DFT results

HSE06 predicts that vanadium (V, which isn't a vacancy) on Si's site next to interstitial H in 4H-SiC (space group P63mc) (4H polytype, charge -2, spin 1, on the quasi-cubic site of Si, about Cs symmetry, nucleus: V with 1 H at 1.70 Å and 4 C at 2.05 to 2.10 Å, part of the defect and with the most spin) has a net spin on the atom (in its Voronoi cell) of 1.822 electrons, a net s spin on the atom (in its PAW sphere) of 0.015 electrons, a net p spin on the atom (in its PAW sphere) of 0.013 electrons and a net d spin on the atom (in its PAW sphere) of 1.795 electrons.

rev-vdW-DF2//r²SCAN+rVV10 gives 7.8 HF nm⁻² on initially bare Si(111) with the (2×2) adatom–rest-atom reconstruction (1.53 nm^2 surface supercell) (remark: a rebuilt layer, which a real surface needn't reach; r2SCAN+rVV10 missed its lab check on level shifts) a shift of the vacuum level from the unmodified surface (against the potential deep in the slab) of 1.00 eV.

r2SCAN predicts that O vacancy with 2 added H atoms near the amorphous La₂O₃/amorphous SiO₂ interface (at a depth of 1.8 Å in amorphous La₂O₃ from interface 1) (remark: one site in one model; shallow levels aren't counted; the passivant doesn't stay bonded at the defect; the defect moves or rebonds away from this site; includes a wider rearrangement of the stack; a stable charge may be missing; its depth differs with its charge) has a stable charge with the Fermi level at the VBM of amorphous La2O3 of 4 e and a stable charge with the Fermi level at the CBM of amorphous La2O3 of -1 e.

r2SCAN gives an In atom (with a share of the trapped electrons; neighbours O at 2.15, 2.18, 2.24 and 2.26 Å; nearest metal Zn at 2.68 Å; 3.42 Å from the defect) at interstitial H (charge -1; as a hydroxyl; nearest metals In at 2.3 Å, Zn at 2.3 Å, Zn at 2.6 Å, In at 2.7 Å and In at 2.8 Å) in a-InGaZnO (In:Ga:Zn = 3:1:1) (remark: not checked against measurements; a learned potential made the glass; it may ionize in a larger cell; metals trap two of the electrons, and in HSE06 such forms are almost never as stable as charge +1; without the cell's charged background, about 0.2 eV higher per unit of positive charge; with the core hole its sign may differ) an initial-state In 1s binding-energy shift (relative to its element's mean in the defect-free film) of 0.24 eV and an initial-state In 1s binding-energy shift (relative to the same atom without the defect) of -0.13 eV.

TASK on r²SCAN geometries predicts that bulk AlAs (F-43m) in which 1.56% of the aluminum sites are occupied by tin (impurity density 3.4×10²⁰ cm⁻³) (periodically repeated neutral dopants, lattice constants fixed at the undoped r2SCAN values, no SOC) (remark: not checked against measurements; dopant states pin the Fermi level, so the carrier count is an estimate) has a Fermi level above the conduction band edge (undoped host with as many electrons in rigid bands) of 0.089 eV and a density of states at the Fermi level (undoped host with as many electrons in rigid bands) of 1.3e+21 per eV per cm³.

rev-vdW-DF2 predicts that the band of the symmetric stretch of H bonded to Mo and Si (mixed with the antisymmetric stretch of H bonded to Mo and Si; 2 modes per cell) at the reacting site before the step Cl* + SiH3* → SiH3Cl (earlier: SiH3Cl dissociates at its bond to Cl) on Mo(110) (clean) (supercell cross-section 1.1 nm²) (remark: such values missed their lab check in r2SCAN+rVV10) has a harmonic wavenumber (intensity-weighted mean) of 1479 cm-1.

HSE06 gives oxygen vacancy with incorporated fluorine near the interface of amorphous HfO₂ on amorphous SiO₂, model 2 (at a depth of 1.0 Å in amorphous HfO₂ from interface 1) (remark: one site in one model; a lower structure may be missing; not checked against measurements) a binding energy (positive if bound) relative to interstitial F 6.0 Å into the amorphous HfO2 (Fermi level at the VBM of amorphous HfO2) of 2.19 eV and a binding energy (positive if bound) relative to interstitial F 6.0 Å into the amorphous HfO2 (Fermi level at mid-gap of amorphous HfO2) of 2.19 eV.

ωB97M-V//ωB97X-D3(BJ) gives vapor-phase HCOOH addition to WO₂Cl₂ producing WO(HCOO)(OH)Cl₂ (remark: not checked against measurements; part of the path wasn't followed, so the barrier may be higher) a transition-state enthalpy at 298 K (relative to the separated reactants, singlet path, step 1 of 2) of -34.7 kJ/mol.